| Formula | Symmetry | Case | Theory | Remark | Principal component of A(¹⁷⁷Hf) with the smallest absolute value [MHz] | Intermediate-magnitude principal value of the ¹⁷⁷Hf hyperfine tensor [MHz] | ¹⁷⁷Hf principal hyperfine coupling constant (largest in magnitude) [MHz] |
|---|---|---|---|---|---|---|---|
| monoclinic HfO2 | P21/c | C on O's site, charge -1, spin 1/2, on the O site with 4 Hf at a mean 2.20 Å, about C1 symmetry, nucleus: Hf with 6 O at 2.05 to 2.29 Å and 1 C at 2.18 Å, 2.18 Å from the atom with the most spin | HSE | this charge is never the stable one; the isotropic part lacks core polarization | 29.9 | 32.0 | 46.9 |